Crystal	Symmetry	Case	Theory	Remark	Isotropic ³¹P hyperfine coupling a [MHz]	Axial ³¹P hyperfine coupling b (A∥ = a + 2b) [MHz]
zinc-blende indium(III) phosphide	F-43m, No. 216	indium antisite on the phosphorus site (In(P)), charge 0, spin 1, about C3v symmetry, nucleus: P with 4 In at 2.53 to 2.56 Å, 4.34 Å from the atom with the most spin, mean of 3 alike	HSE06	the isotropic part lacks core polarization	11.4	5.48